1. MoP (P-6m2), dissolved Ag, rich limits set by the pure elements or spontaneous vacancies, ignoring other compounds: RPBE on r2SCAN geometries (remark: the same calculation in r2SCAN missed its lab check) equilibrium activation energy of diffusion by P vacancies, from its most stable site (Mo-rich) 3.16 eV, equilibrium activation energy of diffusion by P vacancies, from its most stable site (P-rich) 6.34 eV